Computed values

## ruthenium (space group No. 194), atomic F adsorbate on the (0001)-oriented surface, F coordinated to 2 terrace Ru and 1 step-base Ru in an fcc site at the A step (close-packed, square microfacet) of the unreconstructed stepped (011̄9) surface, 10.5 Å mean terrace width, A/B steps alternating, 1 F every 8.1 Å along the step
GGA-PBEsol results
height relative to the unrelaxed step edge: -0.52 Å
lateral distance from the unrelaxed step edge (positive towards the lower terrace): 3.24 Å
shortest fluorine-ruthenium distance: 2.22 Å

## copper (space group No. 225), atomic H adsorbate on the (111)-oriented surface, stepped (557) surface, no reconstruction, close-packed A steps separated by 12.4 Å terraces, H adsorbed every 7.6 Å along the step in a threefold fcc site formed by 1 terrace and 2 step-bottom Cu atoms
GGA-PBEsol results
height relative to the unrelaxed step edge: -1.09 Å
lateral distance from the unrelaxed step edge (positive towards the lower terrace): 2.29 Å
shortest hydrogen-copper distance: 1.70 Å